Compound  Space group  Method  Calculated band gap [eV]
NiAlLa2O6  #12  PBEsol+DMFT  0.31